{"formula": "Y6WO12", "sg": "R-3", "xc": "r2SCAN", "Frohlich mass (hole) [mₑ]": 3.7, "electron Fröhlich mass [mₑ]": 9.2}
{"formula": "SrCaSn₂O₆", "sg": "Pmn2₁, no. 31", "xc": "r2SCAN", "high-frequency dielectric constant": 3.97, "ε_ion": 11.9, "n": 1.99, "optical anisotropy Δn": 0.008, "normal-incidence reflectance below the band gap": 0.110, "αe [Å³ per formula unit]": 15.2}
{"formula": "A15 Nb₃Si", "case": "at 600 K", "xc": "r2SCAN", "cutoff frequency for 50% of the phonon heat transport [cm^-1]": 72, "cutoff frequency for 90% of the phonon heat transport [cm^-1]": 184}
{"formula": "BeCdGe₂As₄", "sg": "I4̄, no. 82", "case": "at 600 K", "xc": "r2SCAN", "cutoff frequency for 50% of the phonon heat transport [cm^-1]": 39, "cutoff frequency for 90% of the phonon heat transport [cm^-1]": 101}